Computed values

derived from HSE06, and from the study of doping limits (r2SCAN, against HSE06's band edges) run on Mg3Zn5Pt4O16 [P2] finished: doping-limit window width = 1.47 eV
derived from HSE06, and from the study of doping limits (r2SCAN, against HSE06's band edges) run on LiGaSiTeS3 [P1] finished: doping-limit window width = 0.77 eV
derived from HSE06, and from the study of doping limits (r2SCAN+rVV10, against HSE06's band edges) run on Ge2Na3ScSe6 [P-31c] finished: doping-limit window width = 1.30 eV
derived from HSE06+D3, and from the study of doping limits (r2SCAN, against HSE06's band edges) run on Al2GeSe [I-42d] finished: doping-limit window width = 1.11 eV